MgPt2Al (space group P4/mmm) by SevenNet-l3i5 (machine-learned potential) => G_VRH 47.13 GPa, VRH Young's modulus 127.8 GPa, elastic stiffness c11 190.8 GPa, elastic stiffness c12 132.8 GPa, elastic stiffness c13 116.8 GPa, elastic stiffness c33 221.6 GPa
Nb4GeC3 (space group No. 194) by PET-OMAD-S (machine-learned potential) => G_VRH 114.7 GPa, VRH Young's modulus 291.0 GPa, elastic stiffness c11 350.1 GPa, elastic stiffness c12 129.7 GPa, elastic stiffness c13 160.1 GPa, elastic stiffness c33 286.2 GPa
LiTaPt2 (space group P4/mmm) by MACE-MPA-0 (machine-learned potential) => G_VRH 62.71 GPa, VRH Young's modulus 160.5 GPa, elastic stiffness c11 213.1 GPa, elastic stiffness c12 78.48 GPa, elastic stiffness c13 88.44 GPa, elastic stiffness c33 161.6 GPa
gadolinium yttrium arsenide (GdYAs2) (space group No. 166) by PET-OMat-S (machine-learned potential) => G_VRH 44.04 GPa, VRH Young's modulus 109.2 GPa, elastic stiffness c11 125.1 GPa, elastic stiffness c12 35.37 GPa, elastic stiffness c13 48.86 GPa, elastic stiffness c33 112.5 GPa